Computed values

According to r²SCAN+U, NiVF6 [R-3] has a magnetic moment per atom of 0.00 μ_B/atom.

According to HSEsol, BiLiSe2 [Fd-3m] has a magnetic moment per atom of 0.00 μ_B/atom.

At the GGA-PBE level, S2W [P63/mmc] shows a magnetic moment per atom of 0.00 μ_B/atom.

According to r2SCAN meta-GGA, PdS6Ta2 [C2/m] has a magnetic moment per atom of 0.00 μ_B/atom.

At the GGA-PBE level, CO3Sr [Ama2] shows a magnetic moment per atom of 0.00 μ_B/atom.

According to r2SCAN meta-GGA, As2Cd2F13Rb3 [C2/m] has a magnetic moment per atom of 0.00 μ_B/atom.

At the r²SCAN+U level, F6LiV2 [R3] shows a magnetic moment per atom of 0.56 μ_B/atom.

According to GGA-PBE, CrLiSe2 [I41/amd] has a magnetic moment per atom of 0.75 μ_B/atom.